Within r²SCAN, Fe2CrSe4 [P-1] is found to have a shear modulus of 29.6 GPa, an E of 75.4 GPa, a Poisson's ratio ν of 0.27, a density ρ of 5.78 g cm⁻³, a B of 50.6 GPa and a universal anisotropy of 1.1.
Zn4Se3S [R3m, #160] was studied in HSE06, where its calculated band-gap energy equals 2.48 eV.
K3Y2ScSe6 [C2/m] was studied in r²SCAN, where its band gap E_g neglecting spin-orbit coupling (r2SCAN) equals 2.08 eV.
Within r²SCAN, TmAc3P2N6 [P-3m1] is found to have an electron band mass of 0.69 m_e.
Within HSE06, C18H20CuN2O4 [P-1, #2] is found to have a calculated band-gap energy of 3.14 eV.
CaUSbO2 [I4mm, #107] was studied in r²SCAN, where its absolute value of the spin moment μ_S at the U site (SOC included) equals 1.24 μ_B.
RbAu4In2 [I4/mcm, #140] was studied in r²SCAN, where its CIELAB lightness equals 79, its color coordinate a* equals -1, its CIELAB b* equals 2 and its CIELAB chroma equals 2.
Within r²SCAN, RuTeSe [P2_13, #198] is found to have an energy separation between the two highest valence bands of 0.00 eV.
Within r²SCAN, BaSiB2Se6 [P1, #1] is found to have an energy above the hull (EAH) of 10 meV per atom, an E_coh of 4.20 eV/atom and a density ρ of 4.80 g cm⁻³.
CsRbPaBr6 [P-31c, #163] was studied in r2SCAN+rVV10, where its absolute value of eQV_zz/h at the rubidium nucleus equals 11.1 MHz, its highest ν_NQR(Rb) equals 5.54 MHz, its principal EFG component V_zz at the Br site equals 7.92 ×10²¹ V/m², its Br-site field-gradient asymmetry parameter equals 0.52, its absolute value of eQV_zz/h at the bromine nucleus equals 59.1 MHz and its highest ν_NQR(Br) equals 30.9 MHz.
Within r2SCAN shifted to the HSE06 gap, LiMnPaS4 [Imma, #74] is found to have a calculated optical absorption onset relative to E_g of 0.24 eV, a direct optical absorption onset E_onset at 10 μm⁻¹ of 2.55 eV, a coefficient of direct absorption for 589 nm light of 0.058 per μm and a theoretical maximum power conversion efficiency of a 0.5 μm thick solar cell from direct absorption of 16.1 %.
PdZn5 [Cmmm, #65] was studied in r²SCAN (remark: metallic, and in good metals electrons carry most of the heat), where its Pugh's ductility index (B/G) equals 3.07, its longitudinal acoustic velocity equals 4.45 km s⁻¹, its shear sound velocity equals 2.12 km s⁻¹, its average sound velocity equals 2.38 km s⁻¹, its θ_D equals 295 K and its lower limit of lattice thermal conductivity equals 0.84 W/(m K).
Within r²SCAN, Ba2Pt6SnSb [C2/m, #12] is found to have a Re ε_r at 633 nm wavelength of -0.62 and an imaginary part of the relative permittivity at 633 nm of 20.
Within r²SCAN, ScHf3 [Pmmn, #59] is found to have a 400–700 nm absorption cross section per volume of a sphere in water in the small-particle limit of 12 μm²/μm³ and a 700–1350 nm absorption cross section per volume of a sphere in water in the small-particle limit of 5.4 μm²/μm³.
Within r2SCAN+rVV10, C19H18N2O [Cc, #9] is found to have an E_f of -0.07 eV/atom.
Within r²SCAN, SrRuPdSn2 [P4/nmm] is found to have a DOS(E_F) of 0.54 per eV per atom.
Within r2SCAN+U, manganese(II) metavanadate (MnV2O6) [C2/c, #15] is found to have an energy above the hull (EAH) of 0.0 meV per atom and a density ρ of 3.32 g cm⁻³.
Ag2CrF7 [C2/c, #15] was studied in r2SCAN+U, where its energy above the hull (EAH) equals 100 meV per atom and its density ρ equals 5.39 g cm⁻³.
Within r²SCAN, TiFeRhIn [F-43m] is found to have a fractional change in magnetic moment per fractional change in volume of 1.80 and a B of 149 GPa.
CaTiNi2 [P4/mmm, #123] was studied in r²SCAN, where its minimum Ti–Ni interatomic distance equals 2.53 Å and its minimum Ca–Ni interatomic distance equals 3.06 Å.
ZrFe4B [P6/mmm, #191] was studied in r²SCAN, where its mean Bader charge on zirconium atoms equals 1.62 e, its mean Bader charge on iron atoms equals -0.20 e and its mean Bader charge on boron atoms equals -0.82 e.
C6H7ClN2O3 [P2_1/c, #14] was studied in r2SCAN+rVV10, where its electron occupation of the 2p subshell per nitrogen atom equals 2.6, its band center ε_2p − E_VBM of occupied N states equals -7.20 eV, its electron occupation of the 3p subshell per chlorine atom equals 5.7 and its band center ε_3p − E_VBM of occupied Cl states equals -0.33 eV.
Within r²SCAN, Ca3F7 [C2/m, #12] is found to have an E_f of -3.76 eV/atom.
Li2PaTaO6 [P2_1/c, #14] was studied in r²SCAN, where its electron m* at 12° relative to the a–b plane normal equals 6.3 m_e, its b-axis electron effective mass equals 10 m_e and its conduction-band effective mass at 12° from the a axis equals 11 m_e.